Co$_{2}$PtPd (Pmmm, orthorhombic), moments aligned ferromagnetically
functional: LDA
density of states within about 0.4 eV of the Fermi energy: 1.307 states/eV per atom
degree of spin polarisation around E$_{F}$: -63.67 %
maximum site-projected spin moment: 1.838 μ_B